At the r2SCAN meta-GGA level, the HfZrN2O(100) surface (I4mm) (film thickness 6.0 Å) shows a CBM depth below vacuum of 2.05 eV.

According to HSE06 hybrid DFT, the (001) surface of Li2O (P42/mnm) (4.6 Å film) has a CBM depth below vacuum of 1.71 eV.

At the r2SCAN+rVV10 level, the ordered In0.4Al0.6Sb(100) surface (Imm2) (film thickness 8.9 Å) shows a CBM depth below vacuum of 3.96 eV.

At the HSE12s level, a sheet of At (Cmce) (2 layers) shows a CBM depth below vacuum of 4.80 eV.

At the r2SCAN+D3(BJ)-ATM level, the (11-20) surface of lithium gold hydride (LiAuH2) (R-3m) (film thickness 4.7 Å) shows a CBM depth below vacuum of 3.24 eV.

According to sX-LDA, the (100) surface of calcium aluminum telluride (CaAl2Te4) (I422) (film thickness 12.0 Å) has a CBM depth below vacuum of 4.09 eV.

At the HISS level, a sheet of MoSSe (R3m) (2-layer stack) (remark: doubtful) shows a CBM depth below vacuum of 3.63 eV.

At the HSE12s level, the PbSnSSe(010) surface (P21/m) (film thickness 8.4 Å) shows a CBM depth below vacuum of 3.36 eV.